Calculated properties

Task: estimate the PBEsol result for tetragonal AlZr$_4$ (I4/m) (remark: doubtful).
Answer: phonon contribution to the basal-plane electrical resistivity at 300 K 121.7 uOhm cm, c-axis resistivity due to electron-phonon scattering at 300 K 88.96 uOhm cm, electron-phonon interaction constant lambda 1.323 and electron mean free path (EMFP) at 300 K 1.260 nm

Task: estimate the PBEsol result for HfZn3Ga3 (R-3m) (on the lattice of VZn3Ga3).
Answer: phonon contribution to the basal-plane electrical resistivity at 300 K 13.48 uOhm cm, c-axis resistivity due to electron-phonon scattering at 300 K 19.43 uOhm cm, electron-phonon interaction constant lambda 0.326 and electron mean free path (EMFP) at 300 K 12.42 nm

Q: What does r2SCAN give for tetragonal In$_4$ZnPd (P4/mmm)?
A: The phonon contribution to the basal-plane electrical resistivity at 300 K is 8.165 uOhm cm, the c-axis resistivity due to electron-phonon scattering at 300 K is 8.707 uOhm cm, the electron-phonon interaction constant lambda is 0.394 and the electron mean free path (EMFP) at 300 K is 14.24 nm.

Task: estimate the r2SCAN result for tetragonal Sn$_3$RuLa (I4mm).
Answer: phonon contribution to the basal-plane electrical resistivity at 300 K 37.34 uOhm cm, c-axis resistivity due to electron-phonon scattering at 300 K 19.24 uOhm cm, electron-phonon interaction constant lambda 0.300 and electron mean free path (EMFP) at 300 K 8.412 nm